orthorhombic GaCr$_{3}$N$_{2}$ in Cmcm, No. 63 / r²SCAN / mean Ga Bader volume: 17.3 Å3 / mean Cr Bader volume: 9.1 Å3 / mean N Bader volume: 9.9 Å3
cubic TiAuIn in F$\bar{4}$3m, No. 216 / r²SCAN / mean Ti Bader volume: 12.1 Å3 / mean Au Bader volume: 28.4 Å3 / mean In Bader volume: 21.6 Å3
monoclinic Sr$_{3}$ScAl$_{2}$O$_{8}$ in C2/c, No. 15 / r²SCAN / mean Sr Bader volume: 16.8 Å3 / mean Sc Bader volume: 8.2 Å3 / mean Al Bader volume: 3.5 Å3 / mean O Bader volume: 15.9 Å3
monoclinic Ba$_{6}$IrAg$_{3}$ in P2$_{1}$/c, No. 14 / r²SCAN / mean Ba Bader volume: 37.3 Å3 / mean Ir Bader volume: 42.9 Å3 / mean Ag Bader volume: 50.7 Å3
monoclinic TaNb$_{2}$Pd$_{8}$ in C2/m, No. 12 / r²SCAN / mean Ta Bader volume: 13.2 Å3 / mean Nb Bader volume: 13.1 Å3 / mean Pd Bader volume: 16.4 Å3
SrAu2(SO4)4 in Fddd / r²SCAN / mean Sr Bader volume: 16.7 Å3 / mean Au Bader volume: 20.2 Å3 / mean S Bader volume: 3.6 Å3 / mean O Bader volume: 16.2 Å3
tetragonal La$_{6}$SnSb in P4/mmm, No. 123 / r²SCAN / mean La Bader volume: 28.7 Å3 / mean Sn Bader volume: 41.5 Å3 / mean Sb Bader volume: 41.1 Å3
hexagonal Ta$_{4}$GeC$_{2}$P in P$\bar{6}$m2, No. 187 / r²SCAN / mean Ta Bader volume: 12.4 Å3 / mean Ge Bader volume: 19.3 Å3 / mean C Bader volume: 11.6 Å3 / mean P Bader volume: 18.2 Å3
orthorhombic K$_{2}$HBr in Pnma, No. 62 / r2SCAN+rVV10 / mean K Bader volume: 22.9 Å3 / mean H Bader volume: 22.2 Å3 / mean Br Bader volume: 47.0 Å3
Hf3B2Bi in P63/mmc / r²SCAN / mean Hf Bader volume: 13.9 Å3 / mean B Bader volume: 16.6 Å3 / mean Bi Bader volume: 30.5 Å3
tetragonal CaMn$_{4}$Al$_{8}$ in I4/mmm, No. 139 / r²SCAN / mean Ca Bader volume: 13.2 Å3 / mean Mn Bader volume: 17.9 Å3 / mean Al Bader volume: 15.3 Å3
MnNi4Zn5 in P4/mmm / r²SCAN / mean Mn Bader volume: 13.2 Å3 / mean Ni Bader volume: 12.1 Å3 / mean Zn Bader volume: 11.9 Å3
MnNiRh2 in I-4m2 / r²SCAN / mean Mn Bader volume: 9.9 Å3 / mean Ni Bader volume: 11.3 Å3 / mean Rh Bader volume: 15.3 Å3
BaBiSe3 in P212121 / r2SCAN+rVV10 / mean Ba Bader volume: 26.4 Å3 / mean Bi Bader volume: 25.4 Å3 / mean Se Bader volume: 33.2 Å3
monoclinic Ag$_{3}$ZnF$_{6}$ in P2$_{1}$/c, No. 14 / r²SCAN / mean Ag Bader volume: 17.3 Å3 / mean Zn Bader volume: 8.3 Å3 / mean F Bader volume: 12.6 Å3
orthorhombic Y$_{5}$Sn$_{2}$Bi$_{2}$ in Cmce, No. 64 / r2SCAN+rVV10 / mean Y Bader volume: 18.3 Å3 / mean Sn Bader volume: 39.0 Å3 / mean Bi Bader volume: 45.6 Å3
monoclinic La$_{2}$PdAu in P2$_{1}$/m, No. 11 / r²SCAN / mean La Bader volume: 23.6 Å3 / mean Pd Bader volume: 28.5 Å3 / mean Au Bader volume: 31.1 Å3
YMn2Ga4 in I4/mmm / r²SCAN / mean Y Bader volume: 15.3 Å3 / mean Mn Bader volume: 13.7 Å3 / mean Ga Bader volume: 18.4 Å3
triclinic MnCu$_{7}$Al$_{4}$ in P$\bar{1}$, No. 2 / r²SCAN / mean Mn Bader volume: 12.9 Å3 / mean Cu Bader volume: 14.9 Å3 / mean Al Bader volume: 8.8 Å3
trigonal RbCu$_{3}$O$_{2}$ in P$\bar{3}$m1, No. 164 / r²SCAN / mean Rb Bader volume: 28.5 Å3 / mean Cu Bader volume: 18.5 Å3 / mean O Bader volume: 16.4 Å3
orthorhombic Ba$_{2}$PtAg in Amm2, No. 38 / r²SCAN / mean Ba Bader volume: 30.0 Å3 / mean Pt Bader volume: 37.0 Å3 / mean Ag Bader volume: 32.5 Å3
V5FeSi2 in P-4m2 / r²SCAN / mean V Bader volume: 10.5 Å3 / mean Fe Bader volume: 13.2 Å3 / mean Si Bader volume: 16.3 Å3
rhombohedral Sc$_{2}$CrRe$_{3}$ in R$\bar{3}$m, No. 166 / r²SCAN / mean Sc Bader volume: 10.7 Å3 / mean Cr Bader volume: 13.3 Å3 / mean Re Bader volume: 22.0 Å3
AgBiMo2O8 in I-4m2 / r²SCAN / mean Ag Bader volume: 17.4 Å3 / mean Bi Bader volume: 16.7 Å3 / mean Mo Bader volume: 11.0 Å3 / mean O Bader volume: 16.0 Å3
tetragonal Cs$_{2}$Rb$_{3}$Br$_{3}$F$_{2}$ in I4/mmm, No. 139 / r2SCAN+rVV10 / mean Cs Bader volume: 34.9 Å3 / mean Rb Bader volume: 31.6 Å3 / mean Br Bader volume: 53.7 Å3 / mean F Bader volume: 16.9 Å3
hexagonal Sc$_{3}$PtAl$_{3}$Si$_{2}$ in P$\bar{6}$2m, No. 189 / r²SCAN / mean Sc Bader volume: 11.4 Å3 / mean Pt Bader volume: 35.5 Å3 / mean Al Bader volume: 8.4 Å3 / mean Si Bader volume: 29.5 Å3
rhombohedral NiCo$_{2}$AsO$_{6}$ in R3, No. 146 / r2SCAN+U / mean Ni Bader volume: 8.8 Å3 / mean Co Bader volume: 8.1 Å3 / mean As Bader volume: 6.0 Å3 / mean O Bader volume: 10.7 Å3
triclinic MgCdS$_{2}$ in P1, No. 1 / r²SCAN / mean Mg Bader volume: 6.5 Å3 / mean Cd Bader volume: 19.8 Å3 / mean S Bader volume: 33.2 Å3
TiV2Fe in Immm / r²SCAN / mean Ti Bader volume: 10.0 Å3 / mean V Bader volume: 12.6 Å3 / mean Fe Bader volume: 16.7 Å3
Ba2CaSnSe4 in P2/m / r2SCAN+rVV10 / mean Ba Bader volume: 27.5 Å3 / mean Ca Bader volume: 14.7 Å3 / mean Sn Bader volume: 25.1 Å3 / mean Se Bader volume: 38.6 Å3
Ba2MgPd4Sn3 in P-4m2 / r²SCAN / mean Ba Bader volume: 26.5 Å3 / mean Mg Bader volume: 8.2 Å3 / mean Pd Bader volume: 26.6 Å3 / mean Sn Bader volume: 25.1 Å3
orthorhombic AgBiOF$_{2}$ in Cmcm, No. 63 / r²SCAN / mean Ag Bader volume: 21.1 Å3 / mean Bi Bader volume: 17.1 Å3 / mean O Bader volume: 13.3 Å3 / mean F Bader volume: 12.9 Å3